Computed values

Within r2SCAN+D3(BJ), Sb2Se2Te in R-3m is found to have a calculated widest band gap in the vicinity of the Fermi level of 0.307 eV and a calculated E_LUMO − E_HOMO of 0.307 eV.